r2SCAN on r2SCAN+rVV10 geometries run on a free-standing (011) film of 8 cation layers cut from monoclinic (P21/c) Hf0.5Zr0.5O2, Hf and Zr in alternate planes, with 3 NH3 taken up on each face per 38 Å² cell (remark: not checked against measurements; sensitive to the arrangement of H) finished: magnitude of the vacuum-level step across the film = 0.07 eV